DFT results

The As_Si defect (site 3 of 4) in PdPt3Si4 (Pm, #6) (1 in 16) was studied in DFT (r2SCAN) (remark: doubtful: it includes the strain energy of another functional's geometry), where its substitution energy equals 1.1 eV.